Calculated properties

With EV93, we obtain for CsAuTe₂Se(100) surface (C2/c) (9.7 Å film) an E_vac − E_CBM of 3.41 eV.
Measurements on HfO2 (phase not stated) find an electron affinity of 2.5 eV. With r2SCAN, we obtain for anatase hafnium(IV) oxide(110) surface (7.0 Å film) an E_vac − E_CBM of 2.20 eV.
Calculations on a two-dimensional (2D) nanosheet of Ca₂In₂S₅ (P3̄m1) (2 layers) with rVV10 yield an E_vac − E_CBM of 5.23 eV.
Calculations on a two-dimensional (2D) nanosheet of TeSe₂ with SCAN+rVV10 yield an E_vac − E_CBM of 5.25 eV.
Calculations on the (010) surface of NaAlSe2 (C2/c) (8.8 Å film) with PBEsol yield an E_vac − E_CBM of 3.15 eV.
Calculations on the (100) surface of Sr2HfSnO6 (I4/m) (5.7 Å film) with PBE0@PBE yield an E_vac − E_CBM of 1.74 eV.
Calculations on the (010) surface of MgCd2O3 (Cc) (15.6 Å film) with HSE06 yield an E_vac − E_CBM of 4.18 eV.
With r²SCAN+D3(BJ)-ATM, we obtain for CdZn₂S₃(101̄0) surface (P31m) (11.7 Å film) an E_vac − E_CBM of 3.64 eV.
Calculations on ordered Cs₀.₄Li₀.₆I(010) surface (C2/m) (9.3 Å film) with r2SCAN yield an E_vac − E_CBM of 1.47 eV.
With HSE06, we obtain for SrHN(001) surface (Cmcm) (8.1 Å film) an E_vac − E_CBM of 1.14 eV.
Calculations on the (010) surface of MgCd4SeTe4 (Cm) (4.5 Å film) with LDA yield an E_vac − E_CBM of 3.57 eV.
With HSE06, we obtain for CsTlCu₂Cl₄(010) surface (I222) (7.9 Å film) an E_vac − E_CBM of 2.27 eV.
Calculations on a two-dimensional (2D) nanosheet of ordered Sn₀.₇₅Ge₀.₂₅S₀.₂₅Se₁.₇₅ (Cm) (2 layers) with r2SCAN (remark: doubtful) yield an E_vac − E_CBM of 5.40 eV.
Calculations on a two-dimensional (2D) nanosheet of Bi₂Sb₄SeTe₈ (C2/m) (1 layer) with rVV10 yield an E_vac − E_CBM of 4.61 eV.
Calculations on LuSeO₃F(100) surface (P2₁/m) (8.5 Å film) with TM yield an E_vac − E_CBM of 3.10 eV.
With HISS, we obtain for a (101) surface slab of cadmium monoxide (CdO) (about 10 Å thick, with Hg for the outermost Cd) an E_vac − E_CBM of 4.36 eV.
Calculations on a two-dimensional (2D) nanosheet of ordered Hf₀.₂₅Zr₀.₂₅Ti₀.₅S₂ (C2/m) (1 layer) with LDA yield an E_vac − E_CBM of 5.93 eV.
Calculations on Al₂B₂P₃As(112̄0) surface (P3m1) (3.5 Å film) with HSE06 yield an E_vac − E_CBM of 3.98 eV.
With LDA, we obtain for a two-dimensional (2D) nanosheet of ordered MoSSe₀.₅Te₀.₅ (Pm) (3 layers) (remark: doubtful) an E_vac − E_CBM of 4.05 eV.
Calculations on KInGe₂O₆(001) surface (C2/c) (5.4 Å film) with HISS yield an E_vac − E_CBM of 4.28 eV.
With HISS, we obtain for a neutral S vacancy (next to 1 S) in a sheet of AsS2 (30-atom cell) an E_vac − E_CBM of 3.49 eV.
Calculations on a V_Ga[0] center in a sheet of RhGaSe₃ (20-atom cell) with SCAN yield an E_vac − E_CBM of 5.70 eV.
With r²SCAN+rVV10, we obtain for the (001) face of thallium(I) metaphosphate (TlPO₃) (P2₁/c) (18.1 Å film) an E_vac − E_CBM of 2.59 eV.
With r2SCAN, we obtain for ordered AlP₀.₂Sb₀.₈(100) surface (I4̄) (14.2 Å film) an E_vac − E_CBM of 4.43 eV.